First-principles data

compound  case  theory  remark  result
bare (111) face of copper  tricarbonyl(trimethylenemethane)ruthenium adsorbed on a full inhibitor layer of butanethiol (bound by BuSH → C4H9S* + ½ H2; 6.1 per nm²), less one molecule per cell,, supercell area of 1.48 nm²  r2SCAN+rVV10  -  d_min(H_molecule–H_inhibitor) 2.27 Å; Ru height of the precursor above the pristine layer's top heavy atom 1.9 Å; net molecular charge in the adsorbed state (Bader partitioning) -0.02 e
bare (110) face of tungsten  tricarbonyl(cycloheptatriene)molybdenum adsorbed on a full inhibitor layer of 3-hexyne (bound by hexyne → C6H9* + ½ H2; 3.4 per nm²), supercell area of 1.48 nm²  r2SCAN+rVV10  -  d_min(H_molecule–H_inhibitor) 2.21 Å; Mo height of the precursor above the pristine layer's top heavy atom 3.2 Å; net molecular charge in the adsorbed state (Bader partitioning) -0.01 e
a-HfO2 (6.7 OH/nm²)  bis(ethylcyclopentadienyl)ruthenium adsorbed on a full inhibitor layer of acetylacetone (enol) (bound by Hacac + OH* → C5H7O2* + H2O; 3.3 per nm²), supercell area of 1.19 nm²  r2SCAN+rVV10  crowded by its periodic images; one patch of a glass that a learned potential made  d_min(H_molecule–H_inhibitor) 2.25 Å; Ru height of the precursor above the pristine layer's top heavy atom 2.2 Å; net molecular charge in the adsorbed state (Bader partitioning) 0.00 e
amorphous Si3N4 with 4.3 NH2 and 4.3 NH per nm²  tricarbonyl(2,3-dimethylbutadiene)ruthenium adsorbed on a full inhibitor layer of acetylacetone (enol) (bound by Hacac + NH2* → C5H7O2* + NH3; 3.4 per nm²), less one molecule per cell,, 1.16 nm² cell  r2SCAN+rVV10  one patch of a glass that a learned potential made; the slab has a lower form  d_min(H_molecule–H_inhibitor) 2.12 Å; Ru height of the precursor above the pristine layer's top heavy atom 0.6 Å; net molecular charge in the adsorbed state (Bader partitioning) -0.01 e
bare (110) face of molybdenum  tetrakis(dimethylamido)hafnium adsorbed on a full inhibitor layer of 3-hexyne (bound by hexyne → C6H9* + ½ H2; 3.3 per nm²), supercell area of 1.54 nm²  r2SCAN+rVV10  -  d_min(H_molecule–H_inhibitor) 2.13 Å; Hf height of the precursor above the pristine layer's top heavy atom 3.5 Å; net molecular charge in the adsorbed state (Bader partitioning) 0.02 e
TiN(100) (clean surface)  tetrakis(dimethylamido)hafnium adsorbed on a full inhibitor layer of ethanol (bound by EtOH → C2H5O* + ½ H2; 6.7 per nm²), supercell area of 1.78 nm²  r2SCAN+rVV10  -  d_min(H_molecule–H_inhibitor) 2.11 Å; Hf height of the precursor above the pristine layer's top heavy atom 4.2 Å; net molecular charge in the adsorbed state (Bader partitioning) 0.01 e
bare Ru(0001)  pentakis(dimethylamido)tantalum adsorbed on a full inhibitor layer of acetic acid (bound by AcOH → C2H3O2* + ½ H2; 7.6 per nm²), 1.57 nm² cell  r2SCAN+rVV10  -  d_min(H_molecule–H_inhibitor) 2.30 Å; Ta height of the precursor above the pristine layer's top heavy atom 4.6 Å; net molecular charge in the adsorbed state (Bader partitioning) 0.01 e